Computed values

a-InGaZnO (In:Ga:Zn = 1:2:1), Zn atom (bonded to 4 O; 3.81 Å from the defect) at an O vacancy (charge 0; the missing O was bonded to 1 In and 2 Ga; nearest metals Ga at 1.5 Å, Ga at 1.8 Å, In at 2.9 Å, In at 2.9 Å and Zn at 3.2 Å) by r2SCAN meta-GGA (remark: such values missed their lab check; a learned potential made the glass) -> ⁶⁷Zn C_Q -15.5 MHz, EFG asymmetry parameter η 0.87
a-InGaZnO (In:Ga:Zn = 1:1:4), Zn atom (bonded to 4 O; 4.00 Å from the defect) at an O vacancy (charge 0; the missing O was bonded to 1 Ga and 2 Zn; nearest metals Ga at 1.5 Å, Zn at 1.7 Å, Zn at 2.2 Å, Zn at 3.1 Å and Zn at 3.2 Å) by HSE06 on r2SCAN geometries (remark: such values missed their lab check; a learned potential made the glass; the sign means little, as η is near 1) -> ⁶⁷Zn C_Q 15.2 MHz
amorphous In-Ga-Zn oxide (In:Ga:Zn = 1:3:2), Zn atom (bonded to 4 O at 1.89 to 1.98 Å), defect-free, quenched sample 6 by r2SCAN with semicore states (remark: such values missed their lab check; a learned potential made the glass) -> ⁶⁷Zn C_Q 22.8 MHz
amorphous Ga-Zn-O with Ga:Zn = 1:5, Zn atom (bonded to 4 O; 3.52 Å from the defect) at an O vacancy (charge +2; the missing O was bonded to 2 Ga and 1 Zn; nearest metals Ga at 1.9 Å, Zn at 2.2 Å, Zn at 3.3 Å, Zn at 3.5 Å and Zn at 3.5 Å) by HSE06 on r2SCAN geometries (remark: such values missed their lab check; a learned potential made the glass; includes a lasting rearrangement of the glass) -> ⁶⁷Zn C_Q -6.5 MHz
a-InGaZnO (In:Ga:Zn = 1:3:6), Zn atom (bonded to 4 O at 1.96 to 2.04 Å), defect-free, quenched sample 7 by LAK on r2SCAN geometries (remark: such values missed their lab check; a learned potential made the glass) -> ⁶⁷Zn C_Q -15.9 MHz
amorphous In-Zn-O with In:Zn = 5:1, Zn atom (bonded to 4 O; 3.05 Å from the defect) at an O vacancy (charge +2; the missing O was bonded to 3 In; nearest metals In at 2.1 Å, In at 2.1 Å, In at 2.7 Å, Zn at 3.0 Å and In at 3.8 Å) by r2SCAN meta-GGA (remark: such values missed their lab check; a learned potential made the glass) -> ⁶⁷Zn C_Q -22.8 MHz, EFG asymmetry parameter η 0.34
amorphous Ga-Zn-O with Ga:Zn = 1:1, Zn atom (with a share of the trapped electrons; neighbours O at 1.99, 2.02 and 2.02 Å; nearest metal Ga at 2.62 Å; 1.97 Å from the defect) at an O vacancy with one H 2.2 Å away (charge -1; as H on metal; the missing O was bonded to 1 Ga and 3 Zn; the metals nearest to the vacant site are Ga at 1.5 Å, Zn at 1.7 Å, Zn at 1.8 Å, Zn at 2.0 Å and Ga at 3.3 Å) by HSE06 on r2SCAN geometries (remark: such values missed their lab check; a learned potential made the glass; metals trap two of the electrons) -> ⁶⁷Zn C_Q 20.9 MHz, EFG asymmetry parameter η 0.48
amorphous In-Zn-O with In:Zn = 1:5, Zn atom (bonded to 4 O; 3.56 Å from the defect) at an O vacancy holding one H (charge +1; as H on metal; the missing O was bonded to 2 In and 2 Zn; nearest metals Zn at 1.9 Å, In at 2.2 Å, In at 2.4 Å, Zn at 2.7 Å and Zn at 3.6 Å) by HSE06 on r2SCAN geometries (remark: such values missed their lab check; a learned potential made the glass) -> ⁶⁷Zn C_Q 13.8 MHz
amorphous In-Zn oxide (In:Zn = 1:2), Zn atom (bonded to 3 O; to 4 O without the defect; 1.75 Å from the defect) at an O vacancy holding one H (charge -1; as H on metal; the missing O was bonded to 4 Zn; nearest metals Zn at 1.7 Å, Zn at 1.7 Å, Zn at 1.9 Å, Zn at 2.3 Å and Zn at 3.2 Å) by r2SCAN meta-GGA (remark: such values missed their lab check; a learned potential made the glass; it may ionize in a larger cell; metals trap two of the electrons, and in HSE06 such forms are almost never as stable as charge +1) -> ⁶⁷Zn C_Q 12.4 MHz, EFG asymmetry parameter η 0.66
a-InGaZnO (In:Ga:Zn = 1:1:2), Zn atom (bonded to 4 O; 3.67 Å from the defect) at an O vacancy (charge +2; the missing O was bonded to 1 Ga and 3 Zn; nearest metals Zn at 1.7 Å, Zn at 2.4 Å, Ga at 2.4 Å, Zn at 3.0 Å and Ga at 3.3 Å) by HSE06 on r2SCAN geometries (remark: such values missed their lab check; a learned potential made the glass; includes a lasting rearrangement of the glass) -> ⁶⁷Zn C_Q -20.1 MHz
a-InGaZnO (In:Ga:Zn = 3:2:1), Zn atom (bonded to 4 O at 1.89 to 2.06 Å), defect-free, quenched sample 6 by r2SCAN with semicore states (remark: such values missed their lab check; a learned potential made the glass) -> ⁶⁷Zn C_Q -22.8 MHz
amorphous InGaZnO4, Zn atom (bonded to 4 O; 3.36 Å from the defect) at an O vacancy (charge +2; the missing O was bonded to 2 Ga and 1 Zn; nearest metals Zn at 2.1 Å, Ga at 2.4 Å, Zn at 2.9 Å, Ga at 2.9 Å and In at 3.1 Å) by LAK on r2SCAN geometries (remark: such values missed their lab check; a learned potential made the glass) -> ⁶⁷Zn C_Q -17.3 MHz
amorphous In-Zn-O with In:Zn = 2:1, Zn atom (bonded to 5 O; 3.85 Å from the defect) at interstitial H (charge +1; as a hydroxyl; nearest metals Zn at 2.4 Å, In at 2.6 Å, In at 2.8 Å, In at 2.8 Å and In at 3.4 Å) by LAK on r2SCAN geometries (remark: such values missed their lab check; a learned potential made the glass; includes a lasting rearrangement of the glass) -> ⁶⁷Zn C_Q -15.8 MHz
amorphous Ga-Zn oxide (Ga:Zn = 1:2), Zn atom (bonded to 4 O; 3.72 Å from the defect) at an O vacancy with one H 2.8 Å away (charge -1; as H on metal; the missing O was bonded to 3 Ga; the metals nearest to the vacant site are Ga at 1.5 Å, Ga at 1.6 Å, Ga at 2.5 Å, Zn at 3.3 Å and Zn at 3.7 Å) by HSE06 on r2SCAN geometries (remark: such values missed their lab check; a learned potential made the glass; metals trap two of the electrons, and in HSE06 such forms are almost never as stable as charge +1) -> ⁶⁷Zn C_Q 21.4 MHz
a-InGaZnO (In:Ga:Zn = 5:1:6), Zn atom (bonded to 4 O and 1 H; to 4 O without the defect; 2.23 Å from the defect) at interstitial H (charge -1; as H on metal; nearest metals Zn at 1.7 Å, In at 1.9 Å, Zn at 2.2 Å, Zn at 3.3 Å and In at 3.5 Å) by LAK on r2SCAN geometries (remark: such values missed their lab check; a learned potential made the glass; usually not the lowest form at this charge) -> ⁶⁷Zn C_Q 30.0 MHz
amorphous In-Ga-Zn oxide (In:Ga:Zn = 3:1:2), Zn atom (bonded to 4 O and 1 H; to 4 O without the defect; 1.90 Å from the defect) at two interstitial H from a split H2 (charge 0; as one H on metal and a hydroxyl; the metals nearest to either H are Zn at 1.6 Å, Zn at 1.9 Å, Ga at 2.3 Å, Zn at 2.5 Å and In at 2.7 Å) by LAK on r2SCAN geometries (remark: such values missed their lab check; a learned potential made the glass; includes a lasting rearrangement of the glass) -> ⁶⁷Zn C_Q -29.1 MHz
amorphous In-Zn-O with In:Zn = 1:3, Zn atom (bonded to 4 O at 1.98 to 2.03 Å), defect-free, quenched sample 7 by r2SCAN with semicore states (remark: such values missed their lab check; a learned potential made the glass; the sign means little, as η is near 1) -> ⁶⁷Zn C_Q 11.3 MHz
amorphous Ga-Zn-O with Ga:Zn = 2:1, Zn atom (bonded to 4 O; 3.37 Å from the defect) at an O vacancy (charge +2; the missing O was bonded to 3 Ga; nearest metals Ga at 2.5 Å, Ga at 3.3 Å, Zn at 3.3 Å, Zn at 3.4 Å and Ga at 3.5 Å) by LAK on r2SCAN geometries (remark: such values missed their lab check; a learned potential made the glass; includes a lasting rearrangement of the glass; the sign means little, as η is near 1) -> ⁶⁷Zn C_Q -15.3 MHz
a-InGaZnO (In:Ga:Zn = 2:1:3), Zn atom (bonded to 4 O at 1.94 to 1.97 Å), defect-free, quenched sample 6 by r2SCAN with semicore states (remark: such values missed their lab check; a learned potential made the glass) -> ⁶⁷Zn C_Q 18.9 MHz
amorphous In-Ga-Zn oxide (In:Ga:Zn = 2:1:2), Zn atom (bonded to 4 O; 2.72 Å from the defect) at interstitial H (charge +1; as a hydroxyl; nearest metals Zn at 2.5 Å, In at 2.7 Å, Zn at 2.7 Å, In at 2.8 Å and In at 3.5 Å) by LAK on r2SCAN geometries (remark: such values missed their lab check; a learned potential made the glass; includes a lasting rearrangement of the glass) -> ⁶⁷Zn C_Q 19.6 MHz
a-InGaZnO (In:Ga:Zn = 5:1:3), Zn atom (bonded to 4 O; 3.25 Å from the defect) at an O vacancy (charge +2; the missing O was bonded to 2 In and 1 Ga; nearest metals In at 1.4 Å, In at 2.5 Å, Zn at 2.9 Å, Ga at 3.0 Å and Zn at 3.3 Å) by HSE06 on r2SCAN geometries (remark: such values missed their lab check; a learned potential made the glass; includes a lasting rearrangement of the glass) -> ⁶⁷Zn C_Q 21.0 MHz
amorphous In-Zn-O with In:Zn = 1:1, Zn atom (bonded to 3 O; to 4 O without the defect; 2.53 Å from the defect) at interstitial H (charge -1; as a hydroxyl; nearest metals Zn at 2.5 Å, In at 2.6 Å, In at 2.8 Å, Zn at 2.8 Å and In at 3.5 Å) by HSE06 on r2SCAN geometries (remark: such values missed their lab check; a learned potential made the glass; it may ionize in a larger cell; metals trap two of the electrons, and in HSE06 such forms are almost never as stable as charge +1; includes a lasting rearrangement of the glass) -> ⁶⁷Zn C_Q 49.3 MHz
amorphous Ga-Zn-O with Ga:Zn = 5:1, Zn atom (bonded to 5 O at 1.96 to 2.48 Å), defect-free, quenched sample 6 by LAK on r2SCAN geometries (remark: such values missed their lab check; a learned potential made the glass) -> ⁶⁷Zn C_Q 19.4 MHz
a-InGaZnO (In:Ga:Zn = 1:4:1), Zn atom (bonded to 4 O; to 5 O without the defect; 2.24 Å from the defect) at an O vacancy (charge +2; the missing O was bonded to 1 In, 1 Ga and 1 Zn; nearest metals Zn at 2.2 Å, In at 2.4 Å, Ga at 2.7 Å, Ga at 3.2 Å and Ga at 3.8 Å) by LAK on r2SCAN geometries (remark: such values missed their lab check; a learned potential made the glass) -> ⁶⁷Zn C_Q -10.8 MHz